Simulation summary

- pristine (-111) facet of m-HfO2, surface O atom (bonded to H and 2 Hf; donating an H bond to I; 0.1 Å above the adsorbate-free surface's top heavy atom) beside reacted HI (split into I (on Hf) and H (on O)), adsorption density 0.76 nm⁻²: PBEsol ΔSCF on r2SCAN+rVV10 geometries (remark: its lab check passed, but had no case like this; other products may be lower) core-level O 1s binding energy (from the vacuum level of the adsorbate-free surface, calibrated to one measured line) 536.87 eV, core-level O 1s binding-energy shift (relative to the substrate's own line) 1.22 eV
- diamond cubic elemental silicon, complex of an interstitial N atom and a Bi substitutional (N_i–Bi_Si), charge +1, spin 1/2, about Cs symmetry, nucleus: Si with 1 N at 1.76 Å and 3 Si at 2.33 to 2.41 Å, 3.08 Å from the atom with the most spin: HSE06 (remark: sensitive to the k-mesh; the isotropic part lacks core polarization) isotropic ²⁹Si hyperfine coupling a -55.4 MHz, axial ²⁹Si hyperfine coupling b (A∥ = a + 2b) -3.37 MHz